DFT results

[r2SCAN] SrAu2ZnGe (Imm2): volume-normalised absorption cross-section of a small spherical particle in water over 400–700 nm = 17 μm²/μm³, volume-normalised absorption cross-section of a small spherical particle in water over 700–1350 nm = 5.2 μm²/μm³
[r²SCAN+rVV10 shifted to the HSE06 gap] Rb10Se4S (I4/m): long-wavelength refractive index = 1.81, high-frequency relative permittivity = 3.28, real part of the complex refractive index at 589 nm = 1.90, long-wavelength birefringence = 0.000, birefringence Δn at 589 nm = 0.000, V-number = 11
[r2SCAN] GaY3O6 (Cmc21): electron effective mass = 0.50 m_0
[r²SCAN shifted to the HSE06 gap] Rb2Ga2As2O7 (P-3m1): n⊥c (λ = 589 nm) = 1.73, index of refraction for c-polarized light (589 nm) = 1.68
[r2SCAN] Co6YLa (R3m): ωp = 2.61 eV, rms electron group velocity at EF = 2.22 ×10⁵ m/s, interconnect figure of merit ρλ = 19.9 ×10⁻¹⁶ Ω m², ωp,min = 2.47 eV, max. plasma freq. = 2.68 eV, ρ0λ along the best axis = 17.3 ×10⁻¹⁶ Ω m²
[r2SCAN] BaCa(BO3)F (Cm): electron occupation of the 5p subshell per barium atom = 5.9, occupied Ba 5p band center relative to the valence band maximum = -11.03 eV, electron occupation of the 2p subshell per boron atom = 1.1, occupied B 2p band center relative to the valence band maximum = -3.90 eV, electron occupation of the 2p subshell per oxygen atom = 5.2, occupied O 2p band center relative to the valence band maximum = -2.29 eV
[r2SCAN] Sr3EuN2Cl2 (Cm): E_f = -1.70 eV/atom
[r2SCAN] V4MoMn5 (P4/mmm): bare Drude plasma energy = 4.21 eV, minimum unscreened ħω_p over polarizations = 3.66 eV, first (lowest) plasmon energy = 11.25 eV, solar absorptance at zero transmittance = 44 %, visible light transmission (VLT) through a 10 nm film = 24 %, energy width ΔE of the hyperbolic window = 0.00 eV
[r²SCAN+rVV10 shifted to the HSE06 gap] K2Se2S (Cmc21): calculated absorption onset relative to the band gap = 0.27 eV, direct absorption edge (α = 10 μm⁻¹) = 2.39 eV, α at 589 nm (direct transitions only) = 1.3 per μm, ideal solar cell efficiency η (thickness L = 0.5 μm, direct absorption) = 18.0 %
[r²SCAN+U+rVV10] CrOF (Pmmn): Cr–F nearest-neighbor distance = 1.94 Å, Cr–O nearest-neighbor distance = 1.98 Å
[r²SCAN+U] VCaP4O12 (C2/c): P–O nearest-neighbor distance = 1.47 Å, V–O nearest-neighbor distance = 2.10 Å, Ca–O nearest-neighbor distance = 2.24 Å
[r2SCAN] AlTiRu2 (P4/mmm): ⟨V_Bader⟩(Ru) = 20.4 Å³, ⟨V_Bader⟩(Ti) = 8.8 Å³, ⟨V_Bader⟩(Al) = 5.5 Å³
[r2SCAN] MgAgP2O7 (C2): splitting between the top valence band and the next same-spin band = 0.17 eV
[r2SCAN] Cs3SrB2O6 (P-3m1): N(EF) = 0.50 per eV per atom
[r2SCAN] ordered MnCoNiIn0.5Ga0.5 (P-4m2): ⟨V_Bader⟩(Mn) = 11.1 Å³, ⟨V_Bader⟩(Co) = 12.7 Å³, ⟨V_Bader⟩(Ni) = 13.1 Å³, ⟨V_Bader⟩(In) = 15.3 Å³, ⟨V_Bader⟩(Ga) = 12.4 Å³
[r2SCAN] Ta6NbW (Cmmm): electron occupation of the 5d subshell per tantalum atom = 4.0, occupied Ta 5d band center relative to the Fermi level = -1.78 eV, electron occupation of the 4d subshell per niobium atom = 4.3, occupied Nb 4d band center relative to the Fermi level = -1.75 eV, electron occupation of the 5d subshell per tungsten atom = 5.0, occupied W 5d band center relative to the Fermi level = -1.92 eV
[r2SCAN] Ni9Hf2Sb (P4/mmm): DOS at EF with SOC = 0.33 per eV per atom
[r2SCAN] Na6HF5 (C2/m): elastic constant C46 = 6.1 GPa
[r2SCAN] Sn2GaCa2 (C2/m): elastic constant C46 = -12.0 GPa
[r2SCAN] Al8NiY2 (P4/mmm): L* value = 80, a* value = -1, CIELAB b* (+ yellow, − blue) = -2, C* = 2
[r2SCAN] Al2Pt7CaBa2 (R-3m): EFG Vzz (Ba) = -2.72 ×10²¹ V/m², EFG asymmetry parameter η at the Ba site = 0.00, magnitude of CQ(Ba) = 15.5 MHz, highest pure quadrupole resonance frequency of barium = 7.77 MHz, EFG Vzz (Ca) = 2.09 ×10²¹ V/m², EFG asymmetry parameter η at the Ca site = 0.00
[r²SCAN+rVV10] VCu2Se4 (P-42m): energy width ΔE of the hyperbolic window = 0.00 eV, interband ε2 averaged over 800–2500 nm = 2.6
[r2SCAN] In6AuSr (P4/mmm): volume-normalised absorption cross-section of a small spherical particle in water over 400–700 nm = 11 μm²/μm³, volume-normalised absorption cross-section of a small spherical particle in water over 700–1350 nm = 4.3 μm²/μm³
[r2SCAN] RuHoB2 (Pnma): ε′(633 nm) = 8.4, imaginary part of the dielectric function at 633 nm = 23
[r²SCAN shifted to the HSE06 gap] SnSO4 (P21/c): long-wavelength refractive index = 1.80, high-frequency relative permittivity = 3.23, real part of the complex refractive index at 589 nm = 1.83, long-wavelength birefringence = 0.050, birefringence Δn at 589 nm = 0.055, V-number = 35
[r²SCAN+U+rVV10] MnFr2Cl4 (I4/mmm): mean net atomic charge of Fr from Bader analysis = 0.88 e, mean net atomic charge of Mn from Bader analysis = 1.46 e, mean net atomic charge of Cl from Bader analysis = -0.80 e
[r2SCAN] RhTcTiGe (F-43m): Tc–Ge nearest-neighbor distance = 2.63 Å, Ti–Rh nearest-neighbor distance = 2.63 Å, Ti–Tc nearest-neighbor distance = 2.63 Å
[r²SCAN+U] PuFeTlO6 (C2/c): electron occupation of the 6d subshell per plutonium atom = 1.6, occupied Pu 6d band center relative to the valence band maximum = -3.90 eV, electron occupation of the 5f subshell per plutonium atom = 4.7, occupied Pu 5f band center relative to the valence band maximum = -1.98 eV, electron occupation of the 2p subshell per oxygen atom = 4.7, occupied O 2p band center relative to the valence band maximum = -2.70 eV
[r²SCAN+U+rVV10] C3H11MnNO8P2 (P-1): ⟨V_Bader⟩(N) = 12.2 Å³, ⟨V_Bader⟩(H) = 3.3 Å³, ⟨V_Bader⟩(Mn) = 10.3 Å³, ⟨V_Bader⟩(C) = 8.0 Å³, ⟨V_Bader⟩(P) = 3.5 Å³, ⟨V_Bader⟩(O) = 16.3 Å³
[HSE06] Zr3MnRb2O8 (R3m): calculated smallest direct band-gap energy Eg,dir = 4.14 eV
[r2SCAN] KPaO2Se (P4mm): E_f = -2.79 eV/atom
[r2SCAN] CoNiZn6 (I4/mmm): electron occupation of the 3d subshell per cobalt atom = 8.0, occupied Co 3d band center relative to the Fermi level = -2.19 eV, electron occupation of the 3d subshell per nickel atom = 9.1, occupied Ni 3d band center relative to the Fermi level = -1.73 eV, electron occupation of the 3d subshell per zinc atom = 10, occupied Zn 3d band center relative to the Fermi level = -7.82 eV